First-principles data

O2 adsorbed on bare cubic TaN(100), distorted, coverage 0.65 per nm², intact | r2SCAN+rVV10 (remark: the thin slab distorts; the surface is metastable, as it has a lower form; at best metastable, as a reacted form is lower in r2SCAN+rVV10) | surface distortion energy 0.84 eV | adsorbate contribution to the deformation energy 1.47 eV | adsorbate-slab interaction energy, excluding deformation energies -6.35 eV | nonlocal dispersion component of E<sub>ads</sub> -0.15 eV | change in zero-point energy upon adsorption 0.06 eV | highest adsorbate harmonic frequency 700 cm-1
TiN (Fm-3m), under uniaxial tension along [221], all other stress components relaxed | r2SCAN meta-GGA | lowest vibrational frequency of a small supercell strained 10% in tension (rigid translations removed, imaginary shown as negative) 1.71 THz | lowest vibrational frequency of a small supercell strained 12.5% in tension (rigid translations removed, imaginary shown as negative) -0.95 THz
MoSi<sub>2</sub>(1 1 2) (I4/mmm), outer planes as cut: Si/Mo/Si/Si at depths of 0.0/0.6/1.3/2.0 Å, axes: 3.2 × 3.2 × 7.9 Å | RPBE//rev-vdW-DF2 (remark: not checked against measurements) | work function Φ 4.63 eV; vs experiment: MoSi2 (I4/mmm): work function 4.73 eV
amorphous form of InGaZnO<sub>4</sub>, O atom (bonded to 1 Ga and 2 Zn at 1.83 to 1.98 Å), pristine, quenched model 7 | HSE06 on r2SCAN geometries (remark: such values missed their lab check; a learned potential made the glass) | ¹⁷O quadrupolar coupling constant C_Q 2.72 MHz
famatinite-type Cu<sub>3</sub>AsSe<sub>4</sub>, crystal structure from r2SCAN | r2SCAN meta-GGA | ballistic-limit conductance per cross-sectional area, current crossing the (001) plane 0.141 ×10¹⁵ S/m² | ballistic-limit conductance per cross-sectional area, current crossing the (100) plane 0.160 ×10¹⁵ S/m² | ballistic-limit conductance per cross-sectional area, current crossing the (110) plane 0.161 ×10¹⁵ S/m² | ballistic-limit conductance per cross-sectional area, current crossing the (101) plane 0.154 ×10¹⁵ S/m² | ballistic-limit conductance per cross-sectional area, current crossing the (111) plane 0.157 ×10¹⁵ S/m²
gas-phase dissociation GeH2(OMe)⁻ → GeH2⁻ + OCH3 | ωB97M-V//ωB97X-D3(BJ) (remark: not checked against measurements) | E<sub>diss</sub> at 0 K 3.36 eV
the gas-phase reaction TaI5 + H2 → TaHI4 + HI | transition-state theory on r2SCAN-D4//PBE0-D3(BJ) (remark: not checked against measurements; the saddle lies below the separated products) | log10 of the reaction frequency per molecule (s⁻¹) in 100 Pa of co-reactant at 200 °C -5.5 | log10 of the reaction frequency per molecule (s⁻¹) in 100 Pa of co-reactant at 300 °C -3.9 | log10 of the reaction frequency per molecule (s⁻¹) in 100 Pa of co-reactant at 400 °C -2.8
CH<sub>3</sub>N(CH<sub>3</sub>)CHC(CH<sub>3</sub>)O dissociation into CH<sub>3</sub>N(CH)CH<sub>3</sub> and CH<sub>3</sub>CO on the Ni-terminated (100) surface of δ-Ni<sub>2</sub>Si (lattice axes b < a < c) | RPBE//rev-vdW-DF2 (remark: not checked against measurements) | energy of reaction with all species adsorbed separately 0.00 eV